NiP2S4 (C2/m) was studied in PBE, where its average of the 9 shortest interatomic distances from the P site equals 2.736 Å.